We ran r²SCAN on Ni3S4 (C2/m) and found that its Ni–S nearest-neighbor distance is 2.27 Å.
When ordered LaGe1.5Si0.5 (Pmm2) is calculated with r²SCAN, the Ge–Si nearest-neighbor distance is 2.43 Å, the NN Ge–Ge separation is 2.52 Å, the La–Ge nearest-neighbor distance is 3.23 Å and the La–Si nearest-neighbor distance is 3.23 Å.
We ran r²SCAN on Ti4Ru3Pd (Pmmm) and found that its Ti–Ru nearest-neighbor distance is 2.61 Å and its Ti–Pd nearest-neighbor distance is 2.68 Å.
We ran r2SCAN+rVV10 on C12H7Cl4NO2S (P-1) and found that its H–N nearest-neighbor distance is 1.02 Å, its C–H nearest-neighbor distance is 1.08 Å, its NN C–C separation is 1.38 Å, its O–S nearest-neighbor distance is 1.43 Å and its C–Cl nearest-neighbor distance is 1.72 Å.
When Na3Ag3MgBr8 (sodium silver magnesium bromide) (R-3m) is calculated with r2SCAN+rVV10, the Mg–Br nearest-neighbor distance is 2.71 Å, the Ag–Br nearest-neighbor distance is 2.87 Å and the Na–Br nearest-neighbor distance is 2.92 Å.
We ran r²SCAN on intermetallic HoAuSn (P63mc) and found that its Au–Sn nearest-neighbor distance is 2.80 Å and its Ho–Au nearest-neighbor distance is 2.96 Å.
We ran r2SCAN+rVV10 on Rb3U3GeSe8 (R-3m) and found that its U–Se nearest-neighbor distance is 2.86 Å, its Ge–Se nearest-neighbor distance is 2.87 Å and its Rb–Se nearest-neighbor distance is 3.40 Å.
We ran r2SCAN+rVV10 on NaAg2PuCl6 (sodium silver plutonium chloride) (R-3) and found that its Ag–Cl nearest-neighbor distance is 2.65 Å, its Pu–Cl nearest-neighbor distance is 2.72 Å and its Na–Cl nearest-neighbor distance is 2.75 Å.
When KPuVO5 (potassium plutonium vanadium oxide) (C2/c) is calculated with r²SCAN, the V–O nearest-neighbor distance is 1.71 Å, the Pu–O nearest-neighbor distance is 2.09 Å and the K–O nearest-neighbor distance is 2.61 Å.
We ran r2SCAN+rVV10 on Sr3B2Se6 (C2/c) and found that its B–Se nearest-neighbor distance is 1.95 Å and its Sr–Se nearest-neighbor distance is 3.12 Å.
We ran r²SCAN on intermetallic CaInGa (P63mc) and found that its In–Ga nearest-neighbor distance is 2.80 Å and its Ca–Ga nearest-neighbor distance is 3.05 Å.
When BiICl2 (C2/m) is calculated with r2SCAN+rVV10, the Bi–Cl nearest-neighbor distance is 2.72 Å and the Bi–I nearest-neighbor distance is 3.06 Å.
When SrCa2Sc6O12 (strontium calcium scandium oxide) (P-3) is calculated with r²SCAN, the Sc–O nearest-neighbor distance is 2.09 Å, the Ca–O nearest-neighbor distance is 2.36 Å and the Sr–O nearest-neighbor distance is 2.64 Å.
When SrLaCuSe3 (P21/m) is calculated with r2SCAN+rVV10, the Cu–Se nearest-neighbor distance is 2.48 Å, the La–Se nearest-neighbor distance is 2.93 Å and the Sr–Se nearest-neighbor distance is 3.15 Å.
We ran r²SCAN on intermetallic Sc3MgAg2 (P4/mmm) and found that its Sc–Ag nearest-neighbor distance is 2.92 Å and its Sc–Mg nearest-neighbor distance is 3.13 Å.
When Ba10As4O3 (I4/mmm) is calculated with r2SCAN+rVV10, the Ba–O nearest-neighbor distance is 2.62 Å and the Ba–As nearest-neighbor distance is 3.26 Å.